* amorphous InGaZnO4 of low density (4.75 g/cm³), In atom (bonded to 4 O; to 5 O without the defect; 3.25 Å from the defect) at an O vacancy (charge +2; the missing O was bonded to 2 In and 1 Ga; nearest metals In at 2.2 Å, Ga at 2.3 Å, Zn at 2.8 Å and In at 3.3 Å): LAK on r2SCAN geometries (remark: such values missed their lab check, which had only other elements; a learned potential made the glass; includes a lasting rearrangement of the glass) ¹¹⁵In C_Q 219 MHz
* gas-phase dissociation Ga(CH2Ph)Cl2⁺ → GaCl2⁺ + CH2Ph: ωB97M-V//ωB97X-D3(BJ) (remark: not checked against measurements) fragmentation energy at 0 K 2.36 eV
* Pca2₁ ZrO2 with La on 6.25% and Mo on 3.12% of the cation sites, stress-free, one quasi-random Zr29La2MoO64 cell, single domain, axis 1 the long one and 3 along the polarization as counted from fluorite: r2SCAN+rVV10 (remark: not checked against measurements) d33 piezoelectric coefficient -3.8 pm/V, d31 piezoelectric coefficient -7.4 pm/V, d32 piezoelectric coefficient -3.0 pm/V, d15 piezoelectric coefficient -4.4 pm/V, d24 piezoelectric coefficient 8.7 pm/V, d33,f with in-plane substrate clamping, along c -6.63 pm/V
* gas-phase reaction P(OiPr)3 → PH(OiPr)2 + Me2CO: PBE0-D3(BJ) (remark: not checked against measurements) H_TS − H_reactants at 298 K, single step 240.1 kJ/mol, single-step entropy of the transition state relative to the reactants at 298 K and 1 bar -9 J/(mol K)
* clean Co(0001) surface versus an a-SiO2 surface with 4.1 OH groups per nm², initial uptake of bis(cyclopentadienyl)dihydridomolybdenum with no inhibitor, precursor at 10 Pa: transition-state theory on rev-vdW-DF2//r2SCAN+rVV10 (no better than guessing on published processes) (remark: this method missed its lab check on sticking probabilities; first steps on ideal surfaces, not a film's selectivity; one patch of a glass that a learned potential made; the slab has a lower form; this approach missed its lab check on selectivity; uptake on Co(0001) may be too high; uptake on SiO2 may be too high) log10 of the ratio of the uptake rate on Co(0001) to that on SiO2 at 350 °C 6.5
* cyclo[CH(SiI)CHCHCHCH](ads) → cyclo[CH(Si)CHCHCHCH](ads) + I(ads) over Si-terminated CoSi2 (111): rev-vdW-DF2 (remark: not checked against measurements) reaction energy for separately adsorbed reactants and products -0.36 eV
* bixbyite In2O3, oxygen self-interstitial paired with indium-site gallium, charge 0, on the In site with 6 O at 2.13 to 2.23 Å: r²SCAN Bader atomic charge at a single O site (distance to defect centre: 1.0 Å) -0.69 e, 2-atom average QTAIM charge for the lower-valued of 2 kinds of O site 2.1 Å from the defect centre -1.29 e, Bader charge of one O atom 2.1 Å from the defect center (higher value of the 2 types at that distance) -0.74 e, Bader atomic charge at a single O site (distance to defect centre: 2.3 Å) -1.28 e, Bader atomic charge at a single O site (distance to defect centre: 2.4 Å) -1.29 e, Bader atomic charge at a single O site (distance to defect centre: 2.9 Å) -1.29 e
* YF3 (010), reaction Y(CH3)* + 2 F* → Y vacancy + YF2(CH3)(g) at a top Y atom (originally bonded to 8 F), 1.66 nm² cell: rev-vdW-DF2//r2SCAN+rVV10 (remark: not checked against measurements) energy change on desorption of the etch product 5.40 eV
* clean (010) face of orthorhombic NiSi (Pnma, shortest axis b), B atom (in BF2; bonded to 2 F, and to Si of the surface) of reacted BF3 (split into BF2 (on Si) and F (on Si)), coverage 0.89 per nm²: PBEsol ΔSCF on r2SCAN+rVV10 geometries (remark: its lab check passed, but had no case like this; the thin slab distorts; the surface is metastable, as it has a lower form; other products may be lower) B 1s BE (vs. E_F, one-point calibration to experiment) 191.78 eV
* clean monoclinic HfO2(-111) slab, N atom (in C4H12NSi; bonded to 2 C and Si, and to Hf of the surface) of reacted SiMe2(NMe2)2 (split into C4H12NSi (on Hf and O) and C2H6N (on Hf)), coverage 0.76 per nm²: PBEsol ΔSCF on r2SCAN+rVV10 geometries (remark: not checked against measurements; other products may be lower) N 1s photoemission peak shift on the binding-energy scale, taking N coordinated to 2 C and one Si in vapor-phase SiMe2(NMe2)2 as zero 0.93 eV
* pristine Mo(110), tetrakis(dimethylamido)titanium adsorbed, 1.12 nm² cell, gas at 10 Pa: transition-state theory on rev-vdW-DF2//r2SCAN+rVV10 (remark: this method missed its lab check on desorption) log10 of the equilibrium fractional coverage by the intact molecule at 250 °C, ignoring reactions 0.0
* freestanding (100)-oriented rutile SnO2 (P42/mnm) film 6 cation layers thick, in-plane lattice relaxed, with areas as cut, bare: r2SCAN+rVV10 (remark: not checked against measurements) eff. coordination no., cation layer 1 from the surface, avg. of both faces 4.9, eff. coordination no., cation layer 2 from the surface, avg. of both faces 6.0, eff. coordination no., cation layer 3 from the surface, avg. of both faces 6.0
* reaction PdOF⁺(g) → PdO(g) + F⁺(g): ωB97M-V//ωB97X-D3(BJ) (remark: not checked against measurements) fragmentation energy at 0 K 9.99 eV
* α-quartz SiO2(0001) surface with a geminal silanol density of 9.7 nm⁻², ordered monolayer of the aminosilane C8H21NSi (O-H* + R-SiMe2(NMe2) → O-SiMe2R* + HNMe2, R = butyl), 2.44 molecules per nm², 2 per cell: rev-vdW-DF2 (remark: this kind of calculation missed its lab check; such changes were mostly too negative) ΔΦ (vacuum level shift, no band bending) -0.97 eV
* clean (0001)-oriented α-Al2O3 surface, Si atom (in SiH; bonded to H, and to 3 O of the surface) of reacted SiH2I2 (split into SiH (on O), H (on Al) and 2 × I (on Al)), coverage 0.73 per nm²: r2SCAN ΔSCF on r2SCAN+rVV10 geometries (remark: not checked against measurements; other products may be lower) Si 2p3/2 core-electron binding energy shift (ΔCEBE) from Si attached to 2 H and 2 I in an isolated SiH2I2 molecule -1.37 eV, initial-state component of the Si 2p3/2 chemical shift with respect to silicon bonded to 2 hydrogen and 2 iodine atoms in gaseous SiH2I2 -1.19 eV, Si 2p3/2 binding energy shift due to final-state effects (reference: Si attached to 2 H and 2 I in an isolated SiH2I2 molecule) -0.18 eV
* SiPh(OMe)3 adsorbed on TiN(111), with a full layer of NH in the places of the next N, coverage 0.68 per nm², intact: r2SCAN+rVV10 (remark: not checked against measurements; an idealized termination) E_ads (negative for stable adsorption) -0.88 eV
* decomposition of chemisorbed or physisorbed CH3CH(CH3)CH3 to surface-bound CH3CH(CH2)CH3 and H on Al/Sc-terminated Al3Sc(111): harmonic transition-state theory on rev-vdW-DF2 (remark: this method missed its lab check on barriers) log10 of the forward rate constant in s⁻¹ at 200 °C 0.0, log10 of the forward rate constant in s⁻¹ at 300 °C 2.1, log10 of the forward rate constant in s⁻¹ at 400 °C 3.6, log10 of the reverse rate constant in s⁻¹ at 300 °C, per site at unit coverages 3.6, log10 of the reactive sticking coefficient at 300 °C -9.6
* reaction 7/12 TaSi2(s) + SiH3N(CH3)2(g) → 1/4 Si3N4(s) + 17/12 SiC(s) + 7/12 TaC(s) + 9/2 H2(g): rev-vdW-DF2 (remark: not checked against measurements) electronic reaction energy ΔE_r -1.85 eV, free energy of reaction, ΔG_r, at 200 °C and a partial pressure of 1 bar for each gas -4.13 eV, free energy of reaction, ΔG_r, at 300 °C and a partial pressure of 1 bar for each gas -4.46 eV, free energy of reaction, ΔG_r, at 400 °C and a partial pressure of 1 bar for each gas -4.80 eV
* hydrogen-terminated Ge(110) surface, reaction SnH4(g) + H* → SnH3* + H2(g) (exchange with a surface group; the two bonds swap partners) at a surface Ge atom, 1.36 nm² cell: ωB97M-V//r2SCAN+rVV10 with a CCSD(T) cluster correction (remark: not checked against measurements; other bonds change too; the product isn't quite the equation's) net reaction energy including product desorption, from separated reactants to separated products 0.31 eV, reaction energy from separated reactants to adsorbed products, before desorption 0.25 eV, E_des of the gaseous product 0.06 eV
* second transition state in the aqueous cleavage of the Si-H bond of SiF3-H by F⁻, 3 further explicit waters, etchant at 1 mol/L, associative path; at this point: Si-O forms: B3LYP-D4/C-PCM Si–H(leaving group) distance 1.472 Å, modulus of the imaginary frequency ω_i 72 cm-1, length of the partially formed Si-O bond 2.843 Å, attack angle relative to the bond to the leaving group 71 deg
* alpha-AlF3, aluminum-site indium: HSE06 (remark: this charge state isn't settled) d_NN(In–F) at q = 0 2.01 Å, magnitude of the In displacement from its lattice site for defect charge 0 0.01 Å, d_NN(In–F) at q = -1 2.16 Å, magnitude of the In displacement from its lattice site for defect charge -1 0.22 Å, d_NN(In–F) at q = -2 2.19 Å, magnitude of the In displacement from its lattice site for defect charge -2 0.67 Å
* post-reaction complex for the gas-phase ligand metathesis AlF3 + AlI3 → AlF2I + AlFI2, singlet: ωB97M-V//ωB97X-D3(BJ) (remark: not checked against measurements) ΔH_298 with respect to the isolated reactants -181.4 kJ/mol
* reactant-side complex (gas-phase protolysis, CuCl + H2O2 → Cu(OOH) + HCl), singlet: ωB97X-D3(BJ) entropy relative to the separated reactants at 298 K and 1 bar -129.2 J/(mol K), sum of Hirshfeld charges on the atoms of the first reactant -0.19 e
* cubic diamond (C), chlorine interstitial, charge -1: PBEsol (remark: from a small supercell, whose images affect the defect strongly) nearest-neighbor Cl–C distance 1.46 Å, spring constant for stretching between chlorine and the closest carbon atom 60.1 eV/Å², chlorine–carbon separation for the 2nd to 3rd closest neighbouring carbon atoms 1.68 Å, Cl–C stretching force constant for the 2nd to 3rd nearest C atoms 12.7 eV/Å²